Computed values

optB88-vdW run on AuMg4 (I4/mmm, tetragonal) finished: density of states within about 0.2 eV of the Fermi level = 0.353 states/eV per atom
HISS run on MoPt2-type WPt2, at p = 8 GPa finished: density of states within about 0.2 eV of the Fermi level = 0.391 states/eV per atom, mean Fermi velocity = 7.448 10⁵ m/s
vdW-DF run on zinc-blende cobalt mononitride, at p = 12 GPa finished: density of states within about 0.2 eV of the Fermi level = 0.742 states/eV per atom, mean Fermi velocity = 4.903 10⁵ m/s
HSE06 run on RhAu (I41/amd) finished: density of states within about 0.2 eV of the Fermi level = 0.476 states/eV per atom, spin polarisation near the Fermi level = -52.16 %, largest spin moment on one atom = 1.218 μB
AM05 run on chromium tetraboride (Immm, orthorhombic), +1.6% uniaxial strain parallel to [100] finished: density of states within about 0.2 eV of the Fermi level = 0.123 states/eV per atom
LDA (VWN) run on LiZrRuAs (F-43m, cubic), in the LiZrRuSb lattice finished: density of states within about 0.2 eV of the Fermi level = 0.115 states/eV per atom
LDA run on RuPt2Zn (P4/mmm, tetragonal) finished: density of states within about 0.2 eV of the Fermi level = 0.889 states/eV per atom, mean Fermi velocity = 3.826 10⁵ m/s
r2SCAN run on Nb7Mo (I4/mmm) finished: density of states within about 0.2 eV of the Fermi level = 1.255 states/eV per atom
HSE06 run on Rh2In2Sn (P-3m1), +3% biaxial strain in the (0001) plane, other dimensions held finished: density of states within about 0.2 eV of the Fermi level = 0.376 states/eV per atom, energy relative to the unstrained cell = 30.92 meV/atom, mean in-plane stress, positive in tension = 7.997 GPa
LAK run on L12 TiPt3, +2% uniaxial strain parallel to [111] finished: density of states within about 0.2 eV of the Fermi level = 0.352 states/eV per atom, mean Fermi velocity = 2.697 10⁵ m/s, energy relative to the unstrained cell = 6.012 meV/atom, uniaxial stress, positive in tension = 6.054 GPa
PBEsol run on V5Si (Cmmm, orthorhombic), at p = 1.5 GPa finished: density of states within about 0.2 eV of the Fermi level = 0.956 states/eV per atom
LDA run on lanthanum trialuminide (Pmmn, orthorhombic) finished: density of states within about 0.2 eV of the Fermi level = 0.359 states/eV per atom
HSE06 run on Ta3Ge2Si4 (C222, orthorhombic) finished: density of states within about 0.2 eV of the Fermi level = 0.290 states/eV per atom
rev-vdW-DF2 run on Pt5GaP (P4/mmm, tetragonal), -4.5% uniaxial strain parallel to [110] finished: density of states within about 0.2 eV of the Fermi level = 0.222 states/eV per atom, energy relative to the unstrained cell = 35.80 meV/atom, uniaxial stress, positive in tension = -17.54 GPa
rev-vdW-DF2 run on Ba2RuAlO6 (Fm-3m, cubic) (remark: not the ground state) finished: density of states within about 0.2 eV of the Fermi level = 0.246 states/eV per atom, spin polarisation near the Fermi level = 45.40 %, largest spin moment on one atom = 1.711 μB
rev-vdW-DF2 run on LaY3 (P-6m2, hexagonal), in the LaSc3 lattice finished: density of states within about 0.2 eV of the Fermi level = 1.526 states/eV per atom, mean Fermi velocity = 2.726 10⁵ m/s
optB86b-vdW run on VNi5 (C2/m, monoclinic), +1% uniaxial strain parallel to [001] finished: density of states within about 0.2 eV of the Fermi level = 1.037 states/eV per atom
HSE06 run on BaCuIn (P-6m2, hexagonal) finished: density of states within about 0.2 eV of the Fermi level = 0.620 states/eV per atom, mean Fermi velocity = 5.954 10⁵ m/s, shear modulus (Hill average) = 11.46 GPa, Young's modulus (Hill average) = 30.77 GPa, elastic constant C11 = 51.55 GPa, elastic constant C12 = 35.98 GPa
mBEEF run on ordered ZrSiTe0.5Se0.5 (P4mm, tetragonal), (110) in-plane biaxial strain of +1% (remark: doubtful: it relaxed to a cell whose proportions differ from the given one's by over 8%) finished: density of states within about 0.2 eV of the Fermi level = 0.238 states/eV per atom, energy relative to the unstrained cell = 1.009 meV/atom, mean in-plane stress, positive in tension = 0.860 GPa
r2SCAN-L run on Ru4NiAl5 (P4/mmm, tetragonal) finished: density of states within about 0.2 eV of the Fermi level = 0.651 states/eV per atom
vdW-DF3-opt2 run on CuGePS (R3m, rhombohedral) finished: density of states within about 0.2 eV of the Fermi level = 0.089 states/eV per atom
HSE12s+SOC run on Ti3S2Se3Te (P3m1, trigonal) finished: density of states within about 0.2 eV of the Fermi level = 0.222 states/eV per atom
PBEsol run on Ti2N2S (P-3m1, trigonal), in the Hf2N2S lattice finished: density of states within about 0.2 eV of the Fermi level = 0.116 states/eV per atom
LDA run on MgGa (R-3m, rhombohedral) finished: density of states within about 0.2 eV of the Fermi level = 0.341 states/eV per atom, mean Fermi velocity = 12.16 10⁵ m/s